Computed values

Cd4HgSeTe4 (Cm) by DFT (PBEsol) → volume per atom 32.8 Å³/atom
ZrCuGe (Pnma) by PET-OMat-S (machine-learned potential) → volume per atom 16.4 Å³/atom
Sc2FeIn (P4/mmm) by r2SCAN meta-GGA → volume per atom 18.6 Å³/atom
Ti3VCN3 (R3m) by DFT (PBEsol) → volume per atom 9.2 Å³/atom
Rh3Zn2Sb (P-3m1) by PET-OMAD-S (machine-learned potential) → volume per atom 14.3 Å³/atom
Cs3CrF6 (Fm-3m) by HSE06 hybrid DFT → volume per atom 21.3 Å³/atom
Fe3AlInSi3 (P-1) by DFT (PBEsol) → volume per atom 12.7 Å³/atom
TiNbTa4Ni2Al16 (Fmm2) by DFT (PBEsol) → volume per atom 15.3 Å³/atom
Fe3Ni5 (Cmmm) by EAM (force field) → volume per atom 11.2 Å³/atom
Zr4SeS7 (R3m) by HSE06 hybrid DFT → volume per atom 24.0 Å³/atom
Ag3Au3Cu (Imm2) by HSE06 hybrid DFT → volume per atom 16.9 Å³/atom
TiNbCu (P4/nmm) by AM05 → volume per atom 15.1 Å³/atom
Al3Ga2N3As2 (C2) by r2SCAN meta-GGA → volume per atom 14.8 Å³/atom
AgInBi (Immm) by r²SCAN+D4 → volume per atom 24.6 Å³/atom
K2SCl4Br2 (I4/m) by DFT (PBEsol) → volume per atom 26.5 Å³/atom
Cs2TaBr4I2 (I4/mmm) by TM → volume per atom 36.2 Å³/atom
Al2PAs (I-42d) by HSE06 hybrid DFT → volume per atom 21.7 Å³/atom
MgHg4S4Se (Imm2) by r2SCAN meta-GGA → volume per atom 26.0 Å³/atom
AlTaSe2S2 (P-1) by rev-vdW-DF2 → volume per atom 21.7 Å³/atom
LiBa2AlS4 (P2_1/m) by PET-OMat-S (machine-learned potential) → volume per atom 25.4 Å³/atom
SrSe3 (P-42_1m) by AM05 → volume per atom 25.7 Å³/atom
Hf3CoGe2 (Pnma) by DFT (PBEsol) → volume per atom 17.3 Å³/atom
Nb4MnMo (P2/m) by PET-OMat-S (machine-learned potential) → volume per atom 16.7 Å³/atom
WSb2S (C2/m) by DFT (PBEsol) → volume per atom 23.3 Å³/atom